Calculated properties

InZrTaO6 [P-31c] by r2SCAN meta-GGA => E_hull 106 meV/atom, cohesive energy per atom 6.57 eV per atom, theoretical density 7.17 g/cc, ΔE_f with SOC -2.894 eV per atom